Task: estimate the PBEsol on HSE06 geometries result for Cu substituting for Zr (CuZr) in m-ZrO₂ (charge 0, spin 1/2, about C1 symmetry, nucleus: Zr with 7 O at 2.05 to 2.28 Å, 2.11 Å from the atom with the most spin) (remark: not checked against measurements).
Answer: quadrupole interaction constant eQV_zz/h for zirconium-91 -20.8 MHz